Computed values

| Compound | Symmetry | Functional | Total-energy difference E − E(ordered C2221) [meV atom⁻¹] |
|---|---|---|---|
| AlGa2N3 | F222 | HSE06 | 1.509 |
| IrRuLaAsP | Imm2 | PET-MAD-S 1.6 (machine-learned potential) | -7.719 |